Computed values

formula	space group	system	method	specific surface energy [J/m^2]
BaSrCu2	P63mc	(0001) surface	r2SCAN+rVV10	0.35
germanium(II) iodide (GeI₂)	Pmmn, No. 59	(001) surface plane	r2SCAN+D4	0.09
tantalum diphosphide (TaP₂)	C2/m, No. 12	(201̄) surface plane	DFT (r2SCAN)	1.64
PtCu(102) surface	P4/mmm, No. 123	-	DFT-PBE	1.66